First-principles data

- orthorhombic Y2W3O12: DD-r²SCANH with spin-orbit coupling calculated band gap 8.48 eV
- Ca3Sn2O7 (Cmc2_1, #36): G0W0@r²SCAN, before the exciton calculated G0W0 band gap without excitonic effects 5.07 eV
- AlSb (F-43m): an optimally tuned hybrid (PBE-based, with a spin-orbit correction) calculated difference between the minimum direct gap and the fundamental gap with the optimally tuned hybrid functional 0.54 eV
- CoPtO2 delafossite: r2SCAN meta-GGA bulk modulus 264 GPa
- CoPt2 (I4_1/amd, #141), double counting: fixed, kelvin: 600: r²SCAN+DMFT at 600 K with a fixed double counting smaller of the magnetic-ion shares of the valence and conduction band edge states in DMFT, taken as 0 when no gap exists or a wide band sets it 0.00 %
- ZrSnTe4 (Cmc2_1, #36): r²SCAN, over all directions conduction-band effective mass 0.43 m_0
- ZrNi2B2 (I4/mmm, #139), (1 0 3) slab, no spin: r2SCAN meta-GGA E_surf 2.50 J m-2
- hcp Ni (P6_3/mmc, #194): r2SCAN meta-GGA magnetic moment 0.73 μB per atom [observed: Ni (Fm-3m): saturation moment per atom = 0.6 μB (bulk)]
- In2Te (Fmmm, #69): r2SCAN meta-GGA volume 29.7 Å^3/atom
- SrTeS3 (Pna2_1, #33): r²SCAN+rVV10 rigidity modulus 14 GPa, Young's modulus (Y) 37 GPa
- hexagonal BN, B-site Mn: the study of a defect (r²SCAN+rVV10, against HSE06's band edges) ΔE_f of the defect at midgap under optimal growth conditions for its formation 3.88 eV
- Cu2S (P4_32_12, #96), (1 0 2) slab: r2SCAN meta-GGA (remark: on (102), next to Cu) CH4 dissociation barrier relative to the adsorbed molecule at the r2SCAN level 1.61 eV, energy of dissociatively adsorbed CH4 with adjacent fragments, using the r²SCAN functional 1.53 eV, r2SCAN transition-state energy for CH4 dissociation 1.54 eV
- HfTi4Se10 (P-3m1): r²SCAN+rVV10 volume 22.7 Å^3/atom
- Ag2CdSiTeSe3 (P1): HSE06 hybrid DFT calculated smallest direct band-gap energy E_g,dir 1.69 eV, calculated SOC-corrected band gap 1.57 eV, ρ 5.46 g cm⁻³, energy above the convex hull of competing phases 28 meV/atom
- Zn3BeSe4 (I-42m, #121): r²SCAN+rVV10 calculated band gap 2.48 eV
- HfTaAlC (P6_3mc, #186), (10-10) slab: r2SCAN meta-GGA E_vac − E_F 4.03 eV
- TlBaVO4 (Pnma): r²SCAN+rVV10 rigidity modulus 23 GPa, Young's modulus (Y) 60 GPa
- Cd16OS16 (Cm, #8), no spin: r2SCAN meta-GGA ΔH_f -0.78 eV/atom
- Li4Pr3Sn4 (Immm, #71), (0 1 1) slab: r2SCAN meta-GGA r2SCAN-calculated energy of nondissociative adsorption of NH3 -0.93 eV
- U8Ge23 (P4/mmm, #123), no spin: r2SCAN meta-GGA volume 18.8 Å^3/atom
- Pt5Ge2 (C2/c, #15), (1 0 0) slab: r2SCAN meta-GGA r2SCAN-calculated energy of nondissociative adsorption of CH4 -0.08 eV
- La7Ga16WO36 (Cm, #8): r2SCAN meta-GGA ρ 6.18 g cm⁻³, energy above the convex hull of competing phases 93 meV/atom, E_coh per atom 5.56 eV/atom
- Sr2VN3 (C2/c, #15): r²SCAN+rVV10 bulk modulus 88 GPa
- Li3Pt3As2 (Cmcm): r2SCAN meta-GGA volume 15.2 Å^3/atom